Computed values

r2SCAN-D4//ωB97X-D3(BJ) gives the gas-phase dissociative ionization e⁻ + iPrNH2 → (CH3)2CNH2 + H⁺ + 2 e⁻ (parent molecule: isopropylamine) a thermochemical threshold at 0 K of 17.17 eV. r2SCAN+rVV10 gives Ge-doped tetragonal ZrO2 (P42/nmc) with 25% of the cation sites substituted (stress-free, one quasi-random Zr24Ge8O64 cell) (remark: not checked against measurements; the tetragonal cell is distorted, and is tetragonal only on average) a polycrystalline bulk modulus in the Hill approximation of 160 GPa and a Hill-averaged shear modulus of 48 GPa. PBE0-D3(BJ)//ωB97X-D3(BJ) gives the reaction GaOF(g) → GaF(g) + O(g) (remark: not checked against measurements) a BDE(0 K) of 2.70 eV. PBE0-D3(BJ) on r2SCAN+rVV10 geometries predicts that one H2 molecule in amorphous silicon oxycarbide with 9% C and no H (modelled as Si42C10O64) (at one cell's lowest site, centred 2.92 Å from the nearest atom of the undisturbed glass, closest contact H to O 2.63 Å) (remark: not checked against measurements; the glass is a bond-switching model) has a binding energy of the dissolved species in the host (free gas as zero, negative if bound) of -0.15 eV. rev-vdW-DF2 gives decomposition of adsorbed C2H5 to adsorbed CH3 and adsorbed CH2 on the Cu(111) surface a TS bond distance of the cleaving C–C bond of 2.34 Å, an absolute value of the transition-state imaginary frequency, frozen slab of 249 cm^-1, a net QTAIM charge on the adsorbate in the transition state of -0.45 e and a ZPE correction to the forward barrier of -0.11 eV. r2SCAN on r2SCAN+rVV10 geometries gives an N atom (in N2, which has no bond to the surface; bonded to N; one of 2 alike) of reacted N2O (split into N2 (with no bond to the surface) and O (on Si)) on (2×1)-reconstructed Si0.5Ge0.5(100) with each dimer atom capped by a single H (coverage 0.82 per nm²) (remark: one random arrangement of the alloy; other products may be lower) a ground-state Bader charge of N of 0.10 e. PBE0-D3(BJ)/SMD//B3LYP-D4 gives hydrolytic Si–N scission mediated by aqueous H3PO4 in a Si(NH2)3-NHSi(NH2)3 cluster representing silicon nitride (3 further explicit waters, etchant at 1 mol/L, associative path) (remark: this method missed its lab check; probably overstates the barrier, as another protonated group would leave first; ωB97M-V's Si-N barriers are far below those from measured etch rates) a Gibbs energy of activation at 25 °C taken as the largest increase from the reactants or any preceding minimum on or off the reaction path of 44.5 kJ mol⁻¹ and a log10 of the pseudo-first-order Eyring rate constant per bond in s⁻¹ at 25 °C and 1 mol/L etchant of 5.0. r²SCAN gives an O atom (bonded to 2 In and 1 Zn; 2.84 Å from the defect) at an O vacancy holding two H (charge +2; as one H on metal and a hydroxyl; the missing O was bonded to 1 In and 3 Zn; nearest metals Zn at 1.9 Å, Zn at 2.0 Å, Zn at 2.4 Å, In at 2.6 Å and Ga at 3.1 Å) in amorphous In-Ga-Zn oxide (In:Ga:Zn = 1:1:4) (remark: not checked against measurements; a learned potential made the glass; without the cell's charged background, about 0.2 eV higher per unit of positive charge; with the core hole its sign may differ) an O 1s binding energy shift in the initial-state approximation, relative to the O mean in the pristine film of 0.19 eV and an O 1s binding energy shift in the initial-state approximation, relative to the same atom without the defect of 0.15 eV. HSE06 + Boltzmann transport with a constant relaxation time gives cuprostibite (Cu2Sb) (r2SCAN structure) (remark: the same calculation in r2SCAN missed its lab check on Hall coefficients for a constant mean free path) a 295 K ordinary Hall coeff. (low field, B along a, − for electrons, + for holes) of 1.04 ×10⁻¹⁰ m³/C, an initial slope dρ_H/dB of the ordinary Hall resistivity at 295 K for B ∥ c (negative if electron-like) of 1.28 ×10⁻¹⁰ m³/C and a direction-averaged initial slope dρ_H/dB of the ordinary Hall resistivity at 295 K (negative if electron-like) of 1.12 ×10⁻¹⁰ m³/C. r2SCAN ΔSCF gives Cl_P in GaP (charge +2, atom: P with 4 Ga at 2.31 to 2.39 Å, 3.9 Å from the defect) (remark: such values missed their lab check, which had only other elements) a P 2p BE shift vs. pristine crystal of 0.67 eV, an initial-state P 2p binding-energy shift with respect to the pristine crystal of 0.66 eV and a core-hole screening component of the phosphorus 2p XPS chemical shift vs. the defect-free crystal of 0.01 eV. DD-RSH-CAM predicts that Fe_Cd in zinc-blende CdS (remark: this method missed its lab check) has a most positive thermodynamically stable charge state of 1 e and a lowest stable net charge of 0.00 e. ωB97X-D3(BJ) gives the vapor-phase oxidative addition (OA) step RhCl(CO) + Si2H6 → Rh(SiH3)2Cl(CO) an entropy of reaction at 298 K and 1 bar of -153.4 J/(mol K) and a ZPE correction to ΔH_rxn of 9.8 kJ mol⁻¹.